Crystal; Case; Method; Remark; Result
a-Ga₂O₃ with interstitial H; mean over sites; HISS; "a learned potential made the glass; not checked against measurements; in r2SCAN it would probably ionise first at some sites"; ΔE‡ of the lowest-barrier H hop among metals, defect charge -1 0.96 eV
interstitial H in amorphous In-Zn-O with an In/Zn atomic ratio of 1/3; mean over sites; DFT-r2SCAN; "a learned potential made the glass; not checked against measurements"; lowest single-hop barrier for proton transfer to another O, charge +1 0.58 eV
single H₂ molecule in an interstitial position in amorphous 1:1 Ga-Zn oxide; mean over sites beside voids; HSE06 (relaxed in HSE06); "a learned potential made the glass; not checked against measurements"; "lowest single-hop barrier for H₂ dissociation into a metal-bound H and a hydroxyl in charge state 0 0.65 eV; barrier height of the easiest single hop of H₂ to a new site, charge state 0 0.75 eV"
an O vacancy holding one H in amorphous In-Ga-Zn oxide (In:Ga:Zn = 2:1:1); mean over 3 sites with 1 In + 2 Ga around the site; DFT-HSE06; "a learned potential made the glass; not checked against measurements"; "lowest activation energy for one-step transfer of H from metal to oxygen forming OH, charge +1 1.02 eV; ΔE‡ of the lowest-barrier H hop among metals, defect charge +1 1.30 eV"
H_i defect in amorphous In-Ga-Zn oxide, cation ratio In:Ga:Zn = 4:1:1; mean over sites; DD-PBE0; "a learned potential made the glass; not checked against measurements"; lowest single-hop barrier for proton transfer to another O, charge +1 0.57 eV
H_i defect in amorphous In-Ga-Zn oxide, cation ratio In:Ga:Zn = 4:2:3; mean over 3 sites with 3 In around the hydroxyl's O; DFT-HSE06; "a learned potential made the glass; not checked against measurements"; lowest single-hop barrier for proton transfer to another O, charge +1 0.75 eV
V_O + 1H defect complex in a-InGaZnO₄ (3 K/ps quench); mean over sites; HISS; "a learned potential made the glass; not checked against measurements; in r2SCAN it would probably ionise first at some sites"; "ΔE‡ of the lowest-barrier H hop among metals, defect charge +1 1.84 eV; lowest activation energy for one-step transfer of H from metal to oxygen forming OH, charge +1 1.57 eV"
V_O filled by two H in amorphous In-Ga-Zn-O, In:Ga:Zn = 1:4:1; mean over sites; DFT-HSE06; "a learned potential made the glass; not checked against measurements"; "ΔE‡ of the lowest-barrier H hop among metals, defect charge 0 0.91 eV; lowest energy barrier for converting two metal-bonded hydrogen atoms into one metal-bonded hydrogen and a hydroxyl group in a single hop (charge state 0) 1.11 eV; lowest single-step barrier for H₂ formation from two metal-bound H atoms in charge state 0 1.46 eV"
interstitial H in amorphous In-Zn-O with an In/Zn atomic ratio of 1/5; mean over 4 sites with 1 In + 1 Zn around the site; DFT-HSE06; "a learned potential made the glass; not checked against measurements; in r2SCAN it would probably ionise first at some sites; a larger cell would probably lower r2SCAN's barrier at some sites"; ΔE‡ of the lowest-barrier H hop among metals, defect charge -1 0.90 eV
H₂ interstitial in amorphous In₂O₃; mean over sites beside voids; DFT-HSE06; "a learned potential made the glass; not checked against measurements"; "barrier height of the easiest single hop of H₂ to a new site, charge state 0 0.79 eV; lowest single-hop barrier for H₂ dissociation into a metal-bound H and a hydroxyl in charge state 0 0.38 eV"
O vacancy occupied by two H in amorphous In-Ga oxide with In:Ga = 1:5; mean over sites; HISS; "a learned potential made the glass; not checked against measurements"; "ΔE‡ of the lowest-barrier H hop among metals, defect charge 0 1.07 eV; lowest energy barrier for converting two metal-bonded hydrogen atoms into one metal-bonded hydrogen and a hydroxyl group in a single hop (charge state 0) 1.40 eV; lowest single-step barrier for H₂ formation from two metal-bound H atoms in charge state 0 1.77 eV"
V_O+H complex in a-GaZnO with Ga:Zn = 1:5; mean over 5 sites with 1 Ga + 3 Zn around the site; DFT-HSE06; "a learned potential made the glass; not checked against measurements"; ΔE‡ of the lowest-barrier H hop among metals, defect charge +1 1.59 eV
single H₂ molecule in an interstitial position in amorphous 1:1 In-Ga oxide; mean over sites beside voids; DFT-r2SCAN; "a learned potential made the glass; not checked against measurements"; "lowest single-hop barrier for H₂ dissociation into a metal-bound H and a hydroxyl in charge state 0 0.57 eV; barrier height of the easiest single hop of H₂ to a new site, charge state 0 0.95 eV"
single H₂ molecule in an interstitial position in amorphous 1:2 Ga-Zn oxide; mean over sites beside voids; HSE06 (relaxed in HSE06); "a learned potential made the glass; not checked against measurements"; "lowest single-hop barrier for H₂ dissociation into a metal-bound H and a hydroxyl in charge state 0 0.46 eV; barrier height of the easiest single hop of H₂ to a new site, charge state 0 0.87 eV"
single hydrogen atom at an oxygen vacancy site in amorphous In-Ga-Zn oxide, cation ratio In:Ga:Zn = 1:2:1; mean over sites; HSE06 (relaxed in HSE06); "a learned potential made the glass; not checked against measurements; in r2SCAN it would probably ionise first at some sites"; "lowest activation energy for one-step transfer of H from metal to oxygen forming OH, charge +1 1.31 eV; ΔE‡ of the lowest-barrier H hop among metals, defect charge +1 1.64 eV"
oxygen vacancy (V_O) in amorphous indium gallium zinc oxide with In:Ga:Zn = 1:3:6; mean over 3 sites with 4 Zn around the O site; DFT-HSE06; "a learned potential made the glass; not checked against measurements"; lowest single-hop vacancy migration barrier, charge +2 0.54 eV
interstitial H in amorphous In-Ga-Zn oxide (In:Ga:Zn = 2:1:2); mean over 6 sites with 1 In + 1 Zn around the site; DFT-HSE06; "a learned potential made the glass; not checked against measurements; in r2SCAN it would probably ionise first at some sites"; ΔE‡ of the lowest-barrier H hop among metals, defect charge -1 0.81 eV
an O vacancy in amorphous In-Zn oxide (In:Zn = 1:1); mean over sites; HSE06 (relaxed in HSE06); "a learned potential made the glass; not checked against measurements"; lowest single-hop vacancy migration barrier, charge +2 0.58 eV
interstitial H in amorphous In-Ga-Zn oxide (In:Ga:Zn = 1:1:4); mean over sites; DFT-r2SCAN; "a learned potential made the glass; not checked against measurements"; lowest single-hop barrier for proton transfer to another O, charge +1 0.60 eV
single H₂ molecule in an interstitial position in amorphous 5:1 In-Zn oxide; mean over sites beside voids; DD-PBE0; "a learned potential made the glass; not checked against measurements"; "lowest single-hop barrier for H₂ dissociation into a metal-bound H and a hydroxyl in charge state 0 0.71 eV; barrier height of the easiest single hop of H₂ to a new site, charge state 0 0.86 eV"
single hydrogen atom at an oxygen vacancy site in amorphous In-Ga-Zn oxide, cation ratio In:Ga:Zn = 10:1:1; mean over 3 sites with 2 In + 1 Ga around the site; DFT-HSE06; "a learned potential made the glass; not checked against measurements; in r2SCAN it would probably ionise first at some sites"; lowest activation energy for one-step transfer of H from metal to oxygen forming OH, charge +1 1.07 eV
oxygen vacancy (V_O) in amorphous indium gallium zinc oxide with In:Ga:Zn = 3:1:2; mean over sites; HISS; "a learned potential made the glass; not checked against measurements"; lowest single-hop vacancy migration barrier, charge +2 0.67 eV
an O vacancy in amorphous In-Ga-Zn oxide (In:Ga:Zn = 3:2:1); mean over sites; DFT-r2SCAN; "a learned potential made the glass; not checked against measurements"; lowest single-hop vacancy migration barrier, charge +2 0.61 eV
H_i defect in amorphous In-Ga-Zn oxide, cation ratio In:Ga:Zn = 3:1:1; mean over sites; HSE06 (relaxed in HSE06); "a learned potential made the glass; not checked against measurements; in r2SCAN it would probably ionise first at some sites"; ΔE‡ of the lowest-barrier H hop among metals, defect charge -1 0.75 eV
H_i defect in amorphous In-Ga-Zn oxide, cation ratio In:Ga:Zn = 2:1:3; mean over sites; HSE06 (relaxed in HSE06); "a learned potential made the glass; not checked against measurements; in r2SCAN it would probably ionise first at some sites"; ΔE‡ of the lowest-barrier H hop among metals, defect charge -1 0.79 eV
V_O+H complex in a-InGaO with In:Ga = 3:1; mean over sites; DD-PBE0; "a learned potential made the glass; not checked against measurements; in r2SCAN it would probably ionise first at some sites"; "lowest activation energy for one-step transfer of H from metal to oxygen forming OH, charge +1 1.23 eV; ΔE‡ of the lowest-barrier H hop among metals, defect charge +1 1.60 eV"
an O vacancy in amorphous In-Zn oxide (In:Zn = 2:1); mean over sites; DD-PBE0; "a learned potential made the glass; not checked against measurements; only 7 of 32 sites gave a value; in r2SCAN it would probably ionise first at most sites; a larger cell would probably lower r2SCAN's barrier at most sites"; lowest single-hop vacancy migration barrier, charge 0 1.48 eV
O vacancy occupied by two H in amorphous In-Zn oxide with In:Zn = 1:2; mean over sites; HSE06 (relaxed in HSE06); "a learned potential made the glass; not checked against measurements"; ΔE‡ of the lowest-barrier H hop among metals, defect charge 0 0.69 eV
single H₂ molecule in an interstitial position in amorphous 1:2 In-Ga oxide; mean over sites beside voids; DFT-r2SCAN; "a learned potential made the glass; not checked against measurements"; "lowest single-hop barrier for H₂ dissociation into a metal-bound H and a hydroxyl in charge state 0 0.69 eV; barrier height of the easiest single hop of H₂ to a new site, charge state 0 1.04 eV"
oxygen vacancy (V_O) in amorphous indium gallium zinc oxide with In:Ga:Zn = 5:1:6; mean over sites; DFT-HSE06; "a learned potential made the glass; not checked against measurements"; lowest single-hop vacancy migration barrier, charge +2 0.53 eV
V_O+H complex in a-GaZnO with Ga:Zn = 5:1; mean over sites; DFT-r2SCAN; "a learned potential made the glass; not checked against measurements"; "lowest activation energy for one-step transfer of H from metal to oxygen forming OH, charge +1 1.22 eV; ΔE‡ of the lowest-barrier H hop among metals, defect charge +1 1.51 eV"
H_i defect in amorphous In-Ga-Zn oxide, cation ratio In:Ga:Zn = 1:1:2; mean over sites; DFT-HSE06; "a learned potential made the glass; not checked against measurements"; lowest single-hop barrier for proton transfer to another O, charge +1 0.72 eV